calcium gallium oxide (Ca₃Ga₄O₉) in Cmm2, conduction electrons by r2SCAN with spin–orbit coupling => Seebeck coefficient at 900 K and a carrier concentration of 1e+18 cm⁻³ -513 μV/K, Seebeck coefficient at 900 K and a carrier concentration of 1e+19 cm⁻³ -317 μV/K, Seebeck coefficient at 900 K and a carrier concentration of 1e+20 cm⁻³ -139 μV/K